alpha-quartz O2Si in P3_221, no. 154, Al_Si / HSE06 / distance from the Al atom to its nearest neighbour, O (charge +1): 1.67 Å / displacement of the Al atom from the lattice site (charge +1): 0.07 Å / distance from the Al atom to its nearest neighbour, O (charge 0): 1.69 Å / displacement of the Al atom from the lattice site (charge 0): 0.21 Å / distance from the Al atom to its nearest neighbour, O (charge -1): 1.73 Å / displacement of the Al atom from the lattice site (charge -1): 0.08 Å
isolated slab with 8 metal-atom layers built from bulk ferroelectric Pca21 HfO2 in the (111) orientation, polar direction c, at the film's own equilibrium in-plane lattice, areas of the bulk-truncated cell, no surface passivation / LDA on r²SCAN+rVV10 geometries (remark: not checked against measurements) / energy of the crystal that it was cut from relative to the bulk monoclinic (P21/c) phase: 48.6 meV per cation / vacuum level at the polarization's positive face minus that at its negative face: -3.46 eV
charge-compensated Y/Sc co-doped polar orthorhombic Hf0.5Zr0.5O2 (Pca2_1) with Y on 6.25% and Sc on 6.25% of cation sites and vacancies on 3.12% of O sites, unstressed, a single quasi-random Hf14Zr14Y2Sc2O62 supercell, uniform P reversal in which polar and spacer layers trade places / r²SCAN+rVV10 (remark: not checked against measurements; the polar phase is strongly distorted) / switching barrier: 42.2 meV per formula unit / energy of the reversed state relative to the start, with the dopants left in place: 36.4 meV per formula unit / spontaneous polarization (half the charge switched along c): 35.9 μC/cm²
a-In–Ga–Zn–O with cation ratio In:Ga:Zn = 2:1:1, Ga atom (neighbours O at 1.82, 1.83, 1.84 and 1.89 Å; nearest metal Zn at 3.01 Å), defect-free, melt-quenched sample 3 / r²SCAN (remark: not checked against measurements; a learned potential made the glass) / initial-state Ga 1s binding-energy shift (relative to its element's mean in the defect-free film): -0.24 eV
reaction CO* → C* + O* on Ir(111) precovered with 3.9 CH per nm², periodic surface cell of 1.03 square nanometres / optB88-vdW//rev-vdW-DF2 (remark: not checked against measurements) / reaction energy (each species adsorbed separately): 1.78 eV
tetragonal (P42/nmc) Hf0.5Zr0.5O2 doped with 6.25 at.% Si (cation basis), epitaxially strained to the (001) plane of the polar phase at -1% biaxial strain, in its own lowest-energy orientation, single Hf15Zr15Si2O64 SQS / r²SCAN+rVV10 (remark: the tetragonal cell is distorted, and is tetragonal only on average) / mean Bader charge of Si: 3.31 e / mean Bader charge of Hf: 2.73 e / mean Bader charge of Zr: 2.70 e / mean Bader charge of O: -1.38 e
gaseous Ru(cod)⁻, doublet, anion of: (1,5-cyclooctadiene)ruthenium / ωB97X-D3(BJ) (remark: more diffuse functions might bind the anion more) / zero-point energy: 4.955 eV
wz-GaN with a cation-site Sc concentration of 8.33%, (0001)-oriented film at +1% epitaxial strain, biaxial, one Ga44Sc4N48 special quasirandom structure, uniform switching through the hexagonal layered (h-BN-type) phase / PBEsol (remark: not checked against measurements) / switching barrier: 438.9 meV per formula unit / energy of the reversed state relative to the start, with the dopants left in place: 0.0 meV per formula unit
CH3C(C)N adsorbed on the Co (0001) facet / r²SCAN+rVV10//rev-vdW-DF2 (remark: the same calculation in rev-vdW-DF2 missed its lab check) / formation energy (against CH4(g), NH3(g) and H2(g)): 4.15 eV
Ru(PhEt) adsorbed on Ru(0001), PhEt: ethylbenzene / optB88-vdW//rev-vdW-DF2 (remark: the same calculation in rev-vdW-DF2 missed its lab check) / formation energy (against Ru(s), CH4(g) and H2(g)): 6.48 eV
AlAs, I_As, growth conditions chosen to minimise the dopant's formation energy, chemical potentials of -1.06 eV (I) and -1.25 eV (As) referenced to the elements / r²SCAN with HSE06 band edges (remark: not converged with the cell's size; not checked against measurements) / formation energy with Fermi level at valence band top (charge +2): -0.33 eV / formation energy with Fermi level at valence band top (charge +1): 1.31 eV / formation energy with Fermi level at valence band top (charge 0): 3.13 eV / formation energy with Fermi level in mid gap: 1.76 eV
GaInO4Zn in R3m, no. 160, Mg_In / r²SCAN with HSE06 band edges (remark: this method missed its lab check) / highest stable charge: 1 e / lowest stable charge: -1 e
intermediate in the aqueous cleavage of the Si-O bond of Si(CH3)3-OSi(CH3)3 by OH⁻, 3 further explicit waters, etchant at 1 mol/L, associative path; at this point: adduct / B3LYP-D4/C-PCM / Si-O distance (bond to the leaving group): 1.841 Å
Pca2₁ ZrO2 with 12.5% V on cation sites and 6.25% N on anion sites, cell and ions relaxed to zero stress, single Zr28V4O60N4 SQS cell / PBEsol (remark: not checked against measurements; a more distorted form of the stress-free polar phase is lower) / mean optical permittivity: 5.93
a-C:H with 36 at.% H (modeled as C96H54), reaction C=C + HF → C(F)-CH of one molecule with one C=C bond, at one 1.34 Å bond picked as typical, with the attacked C bonded to 3 C, and the double bond's other C to 1 H and 2 C at angles of 118° and 118° to the bond / PBE0-D3(BJ) on r²SCAN+rVV10 geometries (remark: not checked against measurements; the glass is a bond-switching model) / energy of the molecule beside the bond before it reacts (relative to the free gas and the empty glass): 1.17 eV
Si2Ta(0001) surface in P6_422, no. 181 / rev-vdW-DF2 (remark: not checked against measurements) / surface energy: 2.6 J/m²